Computed values

Formula & Space group & Theory & Result \\
\hline
HgYbO2 & R-3m, rhombohedral & r²SCAN & mean atoms-in-molecules (AIM) charge on Yb 2.07 e; mean atoms-in-molecules (AIM) charge on Hg 0.48 e; mean atoms-in-molecules (AIM) charge on O -1.27 e \\
AuPt6Fe & P4/mmm, tetragonal & r²SCAN & mean atoms-in-molecules (AIM) charge on Fe 1.07 e; mean atoms-in-molecules (AIM) charge on Pt -0.18 e; mean atoms-in-molecules (AIM) charge on Au 0.03 e \\
ScAu8Ga2 & C2/m & r²SCAN & mean atoms-in-molecules (AIM) charge on Sc 1.73 e; mean atoms-in-molecules (AIM) charge on Au -0.40 e; mean atoms-in-molecules (AIM) charge on Ga 0.76 e \\
Bi4Pd5Mg4 & R3m, rhombohedral & r²SCAN & mean atoms-in-molecules (AIM) charge on Mg 1.59 e; mean atoms-in-molecules (AIM) charge on Pd -1.12 e; mean atoms-in-molecules (AIM) charge on Bi -0.19 e \\
Ni3CoY3 & C2/m, monoclinic & r²SCAN & mean atoms-in-molecules (AIM) charge on Y 1.56 e; mean atoms-in-molecules (AIM) charge on Co -0.81 e; mean atoms-in-molecules (AIM) charge on Ni -1.29 e \\
C12H8Cl6O2 & P-1, triclinic & r2SCAN+rVV10 & mean atoms-in-molecules (AIM) charge on C 0.25 e; mean atoms-in-molecules (AIM) charge on H 0.07 e; mean atoms-in-molecules (AIM) charge on O -1.18 e; mean atoms-in-molecules (AIM) charge on Cl -0.19 e \\
RuPd4 & I4/m & r²SCAN & mean atoms-in-molecules (AIM) charge on Ru 0.41 e; mean atoms-in-molecules (AIM) charge on Pd -0.10 e \\
Ti3SbTe3 & P63/m & r2SCAN+rVV10 & mean atoms-in-molecules (AIM) charge on Ti 1.36 e; mean atoms-in-molecules (AIM) charge on Sb -1.22 e; mean atoms-in-molecules (AIM) charge on Te -0.95 e \\